Simulation summary

Crystal  Case  Functional  Remark  ¹¹⁵In NMR quadrupolar coupling parameter C_Q [MHz]  Quadrupolar asymmetry parameter ηQ
low-density amorphous structure of InGaZnO4 at 5.24 grams per cubic centimetre  In atom (with a share of the trapped electrons; neighbours O at 2.07, 2.22 and 2.26 Å; nearest metal In at 2.81 Å; 4.02 Å from the defect) at an O vacancy holding one H (charge -1; as H on metal; the missing O was bonded to 2 Ga and 1 Zn; nearest metals Ga at 1.8 Å, Zn at 2.0 Å, Ga at 2.8 Å, Zn at 3.1 Å and Zn at 3.6 Å)  HSE06 on r2SCAN geometries  such values missed their lab check, which had only other elements; a learned potential made the glass; it may ionize in a larger cell; metals trap two of the electrons, and in HSE06 such forms are almost never as stable as charge +1  -364  0.29